Task: estimate the PBEsol result for a single copper adatom on copper (111) with tungsten on a quarter of the top-layer lattice sites (remark: the added element's arrangement is assumed).
Answer: distance to the nearest Cu atom (at the easiest hop's saddle) 2.34 Å, height above the clean surface's outermost atom (at the easiest hop's saddle) 1.93 Å, Bader charge (at the easiest hop's saddle) -0.03 e and magnitude of its Hirshfeld spin moment (at the easiest hop's saddle) 0.03 μB